According to HSEsol, TiPt2S3Se3 in P3m1 has a calculated minimum vertical band gap of 0.897 eV.
According to rSCAN, Ir$_4$Sb$_4$SeS$_3$ in R3, rhombohedral has a calculated minimum vertical band gap of 1.799 eV.
At the HSE06 hybrid DFT level, Hf$_2$WS$_2$Se$_4$ in P3m1, trigonal (-1.2% uniaxial deformation along [1-100]) shows a calculated minimum vertical band gap of 1.134 eV.
According to HLE17, 2H-WTe$_2$ in P6$_3$/mmc, hexagonal (+0.75% uniaxial deformation along [11-20]) has a calculated minimum vertical band gap of 0.931 eV.
According to PBEsol0, KZnCdBO$_3$Cl$_2$ in R3, rhombohedral (external pressure of 0.5 GPa) has a calculated minimum vertical band gap of 5.997 eV.
At the HSE06 hybrid DFT level, hexagonal ZnSe (ε = -2.25% along [1-100], all other strain components zero) shows a calculated minimum vertical band gap of 2.389 eV, a directionally averaged hole effective mass (harmonic mean) of 0.370 m₀, a strain energy E$_s$ of 3.825 meV/atom and a uniaxial stress (tension positive) of -2.374 GPa. As measured, unstrained ZnSe (F-43m) has a hole mass of 0.6 m_e (density-of-states). As measured, unstrained ZnSe (hexagonal, P63mc) has a band gap of 2.79 eV.
At the SG4 level, Cu2GeS2Te in Imm2 (remark: doubtful: the gap is so narrow that the bands may be crossed or inverted) shows a calculated minimum vertical band gap of 0.257 eV.
At the QSGW level, HfSiO$_4$ in Cmmm, orthorhombic shows a calculated minimum vertical band gap of 5.048 eV.
According to PBE0, dimorphite (As$_4$S$_3$) in Pnma, orthorhombic (external pressure of 2 GPa) has a calculated minimum vertical band gap of 3.161 eV.
At the DFT (PBEsol) level, CuBSSe in Cc, monoclinic (external pressure of 8 GPa) shows a calculated minimum vertical band gap of 1.135 eV.
According to GW (G₀W₀@r²SCAN), BaSnF6 in Fm-3m (-0.8% biaxial strain in the (111) plane) has a calculated minimum vertical band gap of 10.46 eV.
According to GLLB-SC, wurtzite CdS in P6$_3$mc, hexagonal (sheared by +4.5% between the [0001] and [11-20] axes) has a calculated minimum vertical band gap of 2.300 eV. Measurements on unstrained CdS (wurtzite, P63mc) find a band gap of 2.42 eV (at Γ).
At the HSE06 hybrid DFT level, La3FeGaS7 in P63 (spins ferromagnetic) (remark: doubtful: the run may have ended in a false, metastable or unconverged electronic or spin state) shows a calculated minimum vertical band gap of 3.200 eV.
At the HSE06 hybrid DFT level, TiSeO in P3$_1$, trigonal (at the lattice parameters of GeSeO) shows a calculated minimum vertical band gap of 2.263 eV and a directionally averaged hole effective mass (harmonic mean) of 0.990 m₀.
At the SCAN0 level, BeCd$_2$Se$_2$Te in P3m1, trigonal (at the lattice parameters of BeZn$_2$Se$_2$Te) shows a calculated minimum vertical band gap of 3.328 eV.
According to PBE0-1/3, Mg$_2$Zn$_5$STe$_6$ in Cm, monoclinic (at the lattice parameters of Mg$_2$Cd$_5$STe$_6$) has a calculated minimum vertical band gap of 2.805 eV.
According to RS-DDH, Rb$_2$SnCl$_4$ in C2/m, monoclinic has a calculated minimum vertical band gap of 4.854 eV.
At the HSE06 hybrid DFT level, Sr$_5$CaO$_6$ in C2/m, monoclinic shows a calculated minimum vertical band gap of 4.946 eV.
According to HSE06@PBE, BaAl$_2$ZrO$_6$ in P4/mmm, tetragonal (external pressure of 20 GPa) has a calculated minimum vertical band gap of 4.125 eV.
At the r2SCAN meta-GGA level, zinc-blende BeS in F-43m (-2% biaxial strain in the (001) plane) shows a calculated minimum vertical band gap of 6.141 eV.
At the SCAN level, Cs$_3$TlF$_6$ in I4/mmm, tetragonal shows a calculated minimum vertical band gap of 4.599 eV.
At the DFT-LDA level, wurtzite-stannite Cu$_2$HgGeS$_4$ shows a calculated minimum vertical band gap of 0.272 eV. Experiment gives it a band gap of 1.6 eV (high-temperature orthorhombic).
According to HSE06 hybrid DFT, vacancy-ordered double perovskite Cs2TeBr6 in Fm-3m has a calculated minimum vertical band gap of 2.880 eV.
According to RS-DDH, C$_{11}$H$_8$BrN$_3$O in P-1, triclinic has a calculated minimum vertical band gap of 4.578 eV.